Simulation summary

Compound	Symmetry	Case	Functional	Result
RuCoSr3O6	R-3c	Fe_Ru, 1 in 4	r2SCAN	lattice parameter along the a axis 9.610 Å; lattice parameter c 10.90 Å; average distance from the impurity site to the 6 nearest atoms 1.921 Å; per-atom volume change ΔV/V0 -1.209 %
BiLuO4	P2/c	-	HISS	calculated band gap Eg 2.69 eV